Calculated properties

crystal & symmetry & theory & bulk modulus [GPa] & experiment \\
\hline
Fe$_{13}$Ge$_{3}$ & Pm-3m, #221 & DFT (r2SCAN) & 148 & - \\
Na$_{2}$MnO$_{3}$ & C2/m, #12 & r²SCAN+rVV10 & 120 & - \\
Sc3PbS & Cmcm & DFT (r2SCAN) & 81 & - \\
CuMg$_{24}$Ni$_{7}$O$_{32}$ & P4/mmm, #123 & r²SCAN+U & 175 & - \\
Fe$_{2}$GeO$_{5}$ & P-1, #2 & DFT (r2SCAN) & 141 & - \\
Sn$_{7}$W$_{8}$TcO$_{32}$ & C2, #5 & DFT (r2SCAN) & 68 & - \\
FeTiSbO$_{6}$ & P4$_{2}$nm, #102 & r²SCAN+U & 215 & - \\
ZrMnNi & Amm2, #38 & DFT (r2SCAN) & 126 & - \\
K$_{3}$Eu(PO$_{4}$)$_{2}$ & P2$_{1}$/m, #11 & DFT (r2SCAN) & 57 & - \\
Na$_{2}$Ga$_{4}$O$_{7}$ & P-31m, #162 & r²SCAN+rVV10 & 138 & - \\
Sc$_{3}$AlO$_{6}$ & R3, #146 & DFT (r2SCAN) & 198 & - \\
Y$_{2}$SiP & Cmcm, #63 & DFT (r2SCAN) & 88 & - \\
Sr$_{5}$Cd$_{3}$ & I4/mcm, #140 & DFT (r2SCAN) & 21 & - \\
Ca2Ag5Zn5 & Pmmm & DFT (r2SCAN) & 76 & - \\
TlBi2Te4 & R-3m & r²SCAN+rVV10 & 34 & - \\
Sr$_{2}$CuF$_{6}$ & Cmce, #64 & r²SCAN+U & 73 & - \\
Y$_{3}$AlSe$_{6}$ & Cmc2$_{1}$, #36 & DFT (r2SCAN) & 58 & - \\
Fe$_{2}$SiO$_{4}$ & Pnma, #62 & r²SCAN+U & 138 & bulk modulus 137.33 GPa (fayalite, 298 K, isothermal) \\
Ti$_{7}$Sn$_{4}$ & R-3m, #166 & r²SCAN+rVV10 & 108 & - \\
TiRhSn & F-43m, #216 & DFT (PBEsol) & 145 & - \\
Nb$_{2}$Ge & Pnma, #62 & DFT (r2SCAN) & 188 & - \\
α-B & R-3m, #166 & DFT (r2SCAN) & 215 & B (phase not stated): bulk modulus 178 GPa (measurement temperature between 1 and 300 K) \\
CrZr$_{24}$W$_{7}$N$_{48}$ & Cm, #8 & DFT (r2SCAN) & 188 & - \\
Er$_{5}$Si$_{3}$ & P6$_{3}$/mcm, #193 & DFT (r2SCAN) & 81 & - \\
In$_{4}$Se$_{3}$S$_{2}$ & C2/m, #12 & r²SCAN+rVV10 & 22 & - \\
YSc$_{2}$Si$_{4}$ & Cmcm, #63 & DFT (r2SCAN) & 92 & - \\
ordered Cd$_{0.25}$Zn$_{0.75}$Te & I-42m, #121 & r²SCAN+rVV10 & 50 & - \\
Li$_{2}$Cu$_{2}$ZrSe$_{4}$ & C2/m, #12 & r²SCAN+rVV10 & 50 & - \\
AgCuCdSiSe$_{4}$ & I-4, #82 & r²SCAN+rVV10 & 64 & - \\
ordered Hf$_{0.5}$Zr$_{0.5}$ & P-6m2, #187 & DFT (r2SCAN) & 105 & - \\
La$_{3}$InBr$_{3}$ & Pm-3m, #221 & r²SCAN+rVV10 & 44 & - \\
Cu$_{5}$Ge$_{2}$ & Cmcm, #63 & DFT (r2SCAN) & 127 & - \\